When HfNiBi (F-43m) (ε_biax = -1.5% in the (110) plane) is calculated with HSE06 hybrid DFT, the average volume per atom is 19.6 Å3/atom.
We ran BLYP on Ta3Mo (Cmcm) and found that its density of states N(E) averaged over approximately E_F ± 0.2 eV is 1.067 states/eV per atom.
When KCdSbBr3Cl3 (P1) is calculated with DFT (PBEsol), the ΔE_f is -1.17 eV atom⁻¹.
We ran MACE-MPA-0 (machine-learned potential) on Li2NaAuO (P4/mmm) and found that its Hill shear modulus is 27.38 GPa, its E_Hill is 68.68 GPa, its elastic tensor component C11 is 80.73 GPa, its elastic tensor component C12 is 51.03 GPa, its elastic tensor component C13 is 20.60 GPa and its elastic tensor component C33 is 78.35 GPa.
When CaZrO3 (Cmcm) is calculated with DFT (PBEsol), the Debye temperature derived from elastic moduli is 541.6 K.
When CaCd2O3 (P-3m1) is calculated with optPBE-vdW, the average volume per atom is 13.8 Å3/atom.
When TaVSn2 (I4mm) is calculated with HSE06 hybrid DFT, the average volume per atom is 20.6 Å3/atom.
We ran DFT (PBEsol) on In3Al3P5N (P3m1) and found that its bulk modulus B_0 is 82 GPa.
We ran DFT (PBEsol) on Tl2PdCl3Br (Amm2) (-0.8% uniaxial deformation along [001]) and found that its frequency of the lowest Γ-point optical mode (negative values denote imaginary frequencies) is 33.55 cm^-1, its ε_∞ (isotropic average) is 4.311 and its n_avg (long-wavelength limit, mean over directions) is 2.076.
When In3Ga2B2N7 (R3m) is calculated with r2SCAN meta-GGA (remark: doubtful: the gap is so narrow that the bands may be inverted), the CBM effective mass is 0.12 mₑ.
When CsH2I (Pmmn) is calculated with PBEsol+D3(BJ), the theoretical band-gap energy is 4.07 eV.
We ran HSE06 hybrid DFT on AuInTe2 (P1) (ε_biax = -1.6% in the (001) plane) and found that its theoretical band-gap energy is 1.50 eV.
When Ta3Ti3Ge2Si (P-62m) (cell parameters taken from Zr3Ti3Ge2Si) is calculated with DFT (PBEsol), the density of states N(E) averaged over approximately E_F ± 0.2 eV is 0.923 states/eV per atom.
When GeSi6C (R3m) (uniaxial ε_[1-100] = +2.4%, ε_⊥ = 0) is calculated with DFT-LDA, the density of states N(E) averaged over approximately E_F ± 0.2 eV is 0.037 states/eV per atom, the E_strain is 5.802 meV atom⁻¹ and the uniaxial stress (+ tensile, − compressive) is 4.336 GPa.
When Ba3In2O5Se (P4/mmm) is calculated with HSE06 hybrid DFT, the frequency of the lowest Γ-point optical mode (negative values denote imaginary frequencies) is 45.04 cm^-1.
We ran GFN1-xTB (tight binding) on AlB4N5 (I-4) (ε_biax = +3% in the (001) plane) and found that its average volume per atom is 7.2 Å3/atom.
When Ca3S2Se (Immm) is calculated with PET-OMAD-S (machine-learned potential), the ΔE_f is -2.16 eV atom⁻¹.
We ran HSE06 hybrid DFT on CsCaCO3F (P-6m2) (cell parameters taken from CsPbCO3F) and found that its theoretical band-gap energy is 5.74 eV.
We ran PET-MAD-S 1.6 (machine-learned potential) on CaLaIrCu (Amm2) and found that its Hill shear modulus is 23.08 GPa, its E_Hill is 61.40 GPa, its ν_VRH is 0.330, its polycrystalline longitudinal elastic wave velocity v_l is 3.434 km s⁻¹, its transverse elastic wave velocity in the polycrystal is 1.729 km s⁻¹ and its Debye temperature derived from elastic moduli is 201.9 K.
We ran HSE06 hybrid DFT on Ca2PdAu (Fm-3m) (ε_biax = +0.5% in the (110) plane) and found that its average volume per atom is 23.5 Å3/atom.
We ran BEEF-vdW on Zr2PdSi2 (C2/m) and found that its density of states N(E) averaged over approximately E_F ± 0.4 eV is 0.628 states/eV per atom.
We ran r2SCAN meta-GGA on Sb4AlNAs4 (I-4) (+0.5% uniaxial deformation along [110]) (remark: without LO-TO splitting) and found that its highest phonon wavenumber at q = 0 (without LO–TO splitting) is 390 cm^-1.
We ran HISS on Ba2SrMn2O8 (R-3m) and found that its theoretical band-gap energy is 4.30 eV.
When CaYCuAg (F-43m) is calculated with DFT (PBEsol), the resistivity ρ at 300 K is 17.5 μΩ cm.